Q: What does hybrid DFT (HSE06) give for a (100) slab of SiTaTi (about 11 Å thick (on the ordered crystal's own axes))?
A: The density of states within about 0.2 eV of the Fermi level is 0.534 states/eV per atom.

Task: estimate the rVV10 result for a (001) slab of MoTa₄ (about 8 Å thick ({100} on the underlying cubic axes), with Nb for the outermost Ta).
Answer: density of states within about 0.2 eV of the Fermi level 1.220 states/eV per atom

Task: estimate the vdW-DF-cx result for AgInSr(10-10) surface (No. 189) (13.5 Å film).
Answer: density of states within about 0.2 eV of the Fermi level 0.580 states/eV per atom

Task: estimate the DFT (PBEsol) result for the (110) surface of CeCu2In (Fm-3m) (9.4 Å film) (remark: doubtful).
Answer: density of states within about 0.2 eV of the Fermi level 2.000 states/eV per atom

Q: What does DFT (r2SCAN) give for the (010) surface of Sc2Pt4AlGe (Amm2) (3.5 Å film) (remark: doubtful)?
A: The density of states within about 0.2 eV of the Fermi level is 0.472 states/eV per atom.

Q: What does DFT (PBEsol) give for La₃NSeTe(010) surface (No. 11) (4.2 Å film)?
A: The density of states within about 0.2 eV of the Fermi level is 0.864 states/eV per atom.

Q: What does hybrid DFT (HSE06) give for Al₃Pt₂Rh (No. 123)?
A: The density of states within about 0.2 eV of the Fermi level is 0.285 states/eV per atom.

Q: What does DFT (PBEsol) give for Ni₃Sb (No. 139)?
A: The density of states within about 0.2 eV of the Fermi level is 0.533 states/eV per atom, the shear modulus (Hill average) is 80.56 GPa, the Young's modulus (Hill average) is 211.9 GPa, the elastic constant C11 is 282.9 GPa, the elastic constant C12 is 153.2 GPa and the elastic constant C13 is 143.7 GPa.

Q: What does DFT (PBEsol) give for a (101) film of MnFe2Al3 (about 8 Å thick ({310} on the underlying cubic axes), with In for the outermost Al)?
A: The density of states within about 0.2 eV of the Fermi level is 1.073 states/eV per atom and the largest spin moment on one atom is 2.796 μB.

Task: estimate the DFT-LDA result for NbNi(110) surface (No. 123) (3.8 Å film).
Answer: density of states within about 0.2 eV of the Fermi level 1.141 states/eV per atom

Task: estimate the rVV10 result for a two-dimensional crystal of alpha-Br₈Nb₃ (1 layer).
Answer: density of states within about 0.2 eV of the Fermi level 0.508 states/eV per atom

Q: What does DFT (r2SCAN) give for NiPt₃(11-20) surface (No. 166) (6.8 Å film) (remark: doubtful)?
A: The density of states within about 0.2 eV of the Fermi level is 0.941 states/eV per atom.